Calculated properties

According to r²SCAN, ordered Mg₀.₂₅Cd₀.₇₅S₀.₅Te₀.₅ [Fmm2] has a static permittivity of 9.
According to r²SCAN, NaCuC2 [P4/mmm] (-0.5% uniaxial strain along [100]) (remark: doubtful) has a static permittivity of 6.
According to PBEsol, magnesium metaphosphate (MgP₂O₆) [P3̄1m] has a static permittivity of 9.
According to PBEsol, RbAuICl [R3m] has a static permittivity of 4.
According to PBEsol, Rb₂MgZnSTe₂ [Cm] (constrained to the K₂MgZnSTe₂ lattice) has a static permittivity of 9.
According to PBEsol, CsGaSe₂ [C2/c] (at 0.5 gigapascals) has a static permittivity of 9.
At the PBEsol level, CdIn₂SiO₆ [R3] shows a static permittivity of 15.
As measured, ZnTe (cubic, F-43m) has a static permittivity of 9.7 (298 K). According to PBEsol, zinc telluride (ZnTe) [R3m] (remark: doubtful) has a static permittivity of 11.
According to r²SCAN, SnSiO4 [I41/a] has a static permittivity of 17.
At the r²SCAN level, ScAl₄As₅ [I4̄] shows a static permittivity of 11.
At the PBEsol level, KInS [P2₁/m] (+3% (001) biaxial strain, out-of-plane dimension fixed) shows a static permittivity of 15.
In experiments on ZnTa2O6 (Pbcn), the static permittivity is 38 (ceramic, at microwave frequency). According to PBEsol, zinc tantalate (ZnTa₂O₆) [C2] has a static permittivity of 15.
According to r²SCAN+D3(BJ), SrN3I [P21/m] has a static permittivity of 12.
At the r²SCAN level, Mg₃Zn₃S₂Se₂Te₂ [P1] shows a static permittivity of 8.
As measured, LaScO3 (Pnma) has a static permittivity of 30 (298 K). At the r²SCAN level, lanthanum scandium oxide (LaScO₃) [R3̄] shows a static permittivity of 22.
According to r²SCAN, RbAsS₂ [Cc] ((010) plane strained biaxially by -1%) has a static permittivity of 7.